First-principles data

With r2SCAN+U, we obtain for MgMnSc2O6 in R-3, no. 148 a magnetization of 0.33 T.
Calculations on RbK2TiBr6 in P1, no. 1 with r2SCAN+U+rVV10 shifted to the HSE06 gap yield a n(0) of 1.72, an electronic dielectric constant of 2.95, an optical constant n at 589 nm of 1.76, a birefringence in the long-wavelength limit of 0.020, a Δn(589 nm) of 0.025 and an Abbe number Vd of 21.
With r²SCAN, we obtain for CaRuZn in Imma, no. 74 a plasma energy ħω_p of 4.18 eV, a Fermi velocity vF (rms) of 4.78 ×10⁵ m/s, a resistivity–mean free path product (ρλ) of 14.0 ×10⁻¹⁶ Ω m², an ωp,min of 3.50 eV, a maximum plasma frequency of 5.28 eV and a product of bulk resistivity and mean free path (ρ0λ) along the optimal axis of 8.77 ×10⁻¹⁶ Ω m².
Calculations on HfNiAl in P-62m with r²SCAN (remark: metallic, and in good metals electrons carry most of the heat) yield a B/G of 1.87, a speed of sound (longitudinal) of 5.34 km s⁻¹, a shear wave velocity of 2.98 km s⁻¹, a mean sound speed of 3.32 km s⁻¹, a Debye temperature of 397 K and a minimum phonon thermal conductivity of 1.0 W m⁻¹ K⁻¹.
With r2SCAN+U, we obtain for Ba2La3Ti2Nb2O15 in P-3c1, no. 165 a local magnetic moment on Ti of 0.36 μ_B.
Calculations on NbNiAu in P-6m2, no. 187 with r²SCAN yield an abs(CQ) for Ni of 10.2 MHz and a highest Ni NQR frequency of 5.08 MHz.
Calculations on Y2Zn3Ge in Fmmm with r²SCAN yield a smallest zinc–zinc separation d_min of 2.46 Å, a dNN(Zn–Ge) of 2.51 Å, a dNN(Y–Zn) of 3.08 Å and a dNN(Y–Ge) of 3.10 Å.
With r²SCAN, we obtain for TaFe4Ir in F-43m, no. 216 a net magnetic moment μ of 1.65 μB per atom.
Calculations on C6H4N3Cl in P-1, no. 2 with r2SCAN+rVV10 shifted to the HSE06 gap yield a n(0) of 1.93, an electronic dielectric constant of 3.72, an optical constant n at 589 nm of 2.01, a birefringence in the long-wavelength limit of 0.607, a Δn(589 nm) of 0.714 and an Abbe number Vd of 15.
With r2SCAN+rVV10, we obtain for NaP15 in P-1, no. 2 a conduction-band mass along the layers of 0.92 m_0, a density of states effective mass for electrons of 1.9 m_0, an effective DOS Nc (T = 300 K) of 6.7e+19 cm⁻³, an energy separation to the next conduction band of 0.04 eV, a hole effective mass of 2.3 m_0 and an effective mass of holes within the layers of 2.0 m_0.
With r²SCAN, we obtain for Ag5Au6Ga in Cmmm, no. 65 a mean atomic volume of 17.2 Å³/atom.
With r²SCAN, we obtain for Sc2RuGe2 in P4/mbm, no. 127 a mean Bader charge on scandium atoms of 1.54 e, a mean Bader charge on ruthenium atoms of -0.90 e and a mean Bader charge on germanium atoms of -1.09 e.
With r²SCAN, we obtain for Na3Rh(NO2)6 in R-3m a splitting of the top two valence bands of 0.00 eV.
Calculations on Cu4Au in Immm with r²SCAN yield an average interband ε₂ between 800 and 2500 nm of 18.
Calculations on BaCa2CoF8 in P2/m, no. 10 with r2SCAN+U yield a C46 of 2.0 GPa.
Calculations on LaNiCu2Zn in Imm2, no. 44 with r²SCAN yield a hyperbolic bandwidth of 0.00 eV and an average interband ε₂ between 800 and 2500 nm of 45.
Calculations on Pd6BP in R-3, no. 148 with r²SCAN yield a 450 nm reflectance of 46 %, a 550 nm reflectance of 48 %, a 633 nm reflectance of 53 % and a 650 nm reflectance of 54 %.
Calculations on TmCoGe2 in Cmcm, no. 63 with r²SCAN yield an unscreened Drude plasma energy of 4.79 eV, a lowest unscreened intraband plasma energy over electric-field directions of 2.75 eV, a first (lowest) plasmon energy of 17.03 eV, a solar absorptance of an opaque sample of 47 %, a visible light transmittance of a 10 nm film of 37 % and a hyperbolic bandwidth of 0.00 eV.
With r²SCAN, we obtain for CeReH9 in P63/mmc, no. 194 a number of 5d electrons per cerium atom in filled states of 1.5, a normalized first moment of the occupied Ce 5d projected density of states about EF of -5.82 eV, a number of 4f electrons per cerium atom in filled states of 1.5, a normalized first moment of the occupied Ce 4f projected density of states about EF of -0.38 eV, a number of 5d electrons per rhenium atom in filled states of 6.0 and a normalized first moment of the occupied Re 5d projected density of states about EF of -5.86 eV.
Calculations on Rb3ClF2 in Immm with r2SCAN + SOC yield a valence-band spin splitting of 0.00 meV, a VB spin-splitting coefficient α of 0.00 eV Å, a conduction band spin-splitting energy of 0.00 meV and a coefficient α of the linear-in-k spin splitting in the conduction band of 0.00 eV Å.
With r²SCAN, we obtain for Pd3Au2Bi2 in C2/m, no. 12 an imaginary part of the interband dielectric function at 0.5 eV of 39, an imaginary part of the interband dielectric function at 0.75 eV of 37, an imaginary part of the interband dielectric function at 1 eV of 35, an imaginary part of the interband dielectric function at 1.25 eV of 34, an imaginary part of the interband dielectric function at 1.5 eV of 30 and an imaginary part of the interband dielectric function at 2 eV of 22.
With r2SCAN+U, we obtain for AgNiO(AsO4) in P-1 a C11 of 156 GPa, a C12 of 68.0 GPa, a C13 of 55.9 GPa, a C22 of 148 GPa, a C23 of 48.3 GPa and a C33 of 122 GPa.
Calculations on MnPd5Pt6 in Immm, no. 71 with r²SCAN yield a C11 of 277 GPa, a C12 of 179 GPa, a C13 of 204 GPa, a C22 of 273 GPa, a C23 of 180 GPa and a C33 of 281 GPa.
With r²SCAN, we obtain for Y2Pt4AgAl3 in P-4m2 a worst-axis ρ0λ of 23.6 ×10⁻¹⁶ Ω m².